Computed values

## monoclinic germanium monoarsenide, T = 600 K
r²SCAN+rVV10 results
median mean free path of heat-carrying phonons: 43 nm
κ-weighted median phonon speed: 2.1 km/s
median heat-carrier lifetime: 19 ps